compound; system; functional; remark; thermodynamic transition level ε(+2/+1) relative to the Si valence band maximum [eV]
regular Si-Si bond with added 2 H near the interface of nitrided SiO2 on Si(001); d_int = 1.2 Å (in Si, from interface #1); HISS; "one site in one model; a metastable level in HSE06; the same calculation in HSE06 missed its lab check"; 0.73